DFT results

According to DFT-r2SCAN, cubic ScAuGe (F-43m) has a magnetic moment of 0.00 μB per atom.

According to r2SCAN+rVV10, CsCdSbTe3 (Cmcm) has a volume of 36.6 Å³ per atom.